First-principles data

Tl3GaO4Cl4 in Fmm2 by r²SCAN+D4 → static dielectric constant 11.8
half-Heusler ZrIrSb by MN15-L → hole mass (harmonic mean over directions) 0.377 m_e
SrCdSbH in P3m1 by hybrid DFT (HSE06) → formation energy -0.60 eV per atom
lithium thallium molybdenum fluoride LiTlMoF6 in P312 by DFT (r2SCAN) → formation energy -2.65 eV per atom
titanium carbide Ti6C5 in C2/m by DFT (r2SCAN) → formation energy -1.04 eV per atom
ordered InP0.6As0.4 in Imm2 by GFN1-xTB (tight binding) → lowest optical phonon at the zone centre (negative if imaginary) 21.86 cm⁻¹
ordered Cs0.25Rb0.75CaAs0.5Sb0.5 in I4mm by DFT (LDA) → formation energy -0.89 eV per atom
intermetallic NiGaAl in F-43m by HISS → calculated band gap 0.00 eV
Cu2HgSiSe3S in Cm by PET-MAD-S 1.6 (machine-learned potential) → transverse speed of sound in a polycrystal 2.066 km/s, elastic Debye temperature 247.2 K
InAlP2 in R3m, +2% biaxial strain in the (11-20) plane by DFT (LDA) → volume 23.0 Å³ per atom
intermetallic MnRuNiAl in F-43m, +2.25% uniaxial strain along [001] by SevenNet-0 (machine-learned potential) → lowest optical phonon at the zone centre (negative if imaginary) 126.2 cm⁻¹
titanium(II) selenide in P-6m2, on the lattice of TiS by DFT-PBEsol → lowest optical phonon at the zone centre (negative if imaginary) 361.0 cm⁻¹
hafnium nickel germanide HfNi2Ge in P63/mmc by MACE-MPA-0 (machine-learned potential) → shear modulus (Hill average) 85.39 GPa, Young's modulus (Hill average) 219.9 GPa, elastic constant C11 300.2 GPa, elastic constant C12 141.7 GPa, elastic constant C13 90.46 GPa, elastic constant C33 312.1 GPa
HfV2SiC4 in P3m1, on the lattice of HfCr2SiC4 by HSE12 → calculated band gap 0.00 eV
Cu2ZnSnS3Se in P1, -1% uniaxial strain along [010] by DFT (r2SCAN) → energy relative to the unstrained cell 0.319 meV/atom, uniaxial stress, positive in tension -0.499 GPa
In4NP2As in R3m, at 8 GPa by PET-MAD-S 1.6 (machine-learned potential) (remark: without LO-TO splitting) → highest zone-center phonon frequency 559 cm⁻¹